* orthorhombic LaSc2S4 in #63: r²SCAN plasma energy 2.30 eV, r.m.s. Fermi speed 3.61 ×10⁵ m/s, ρ_0λ product 37.2 ×10⁻¹⁶ Ω m², lowest plasma frequency ω_p 1.53 eV, maximum plasma frequency 3.33 eV, best-axis ρλ 20.2 ×10⁻¹⁶ Ω m²
* triclinic Bi3O2(PO4)2 in #2: r²SCAN elastic constant C44 54.8 GPa, elastic constant C55 43.2 GPa, elastic constant C66 41.3 GPa, elastic constant C14 -5.1 GPa, elastic constant C15 4.4 GPa, elastic constant C16 -0.1 GPa
* TaNbCrMn in F-43m: r²SCAN CIELAB lightness L* 80, redness (a*) -1, CIE 1976 b* coordinate -2, C* value in CIELAB color space 2
* tetragonal La2ZrIr3Ge4 in #115: r²SCAN NN Ir–Ge separation 2.49 angstrom, NN Zr–Ge separation 2.71 angstrom, NN La–Ge separation 3.26 angstrom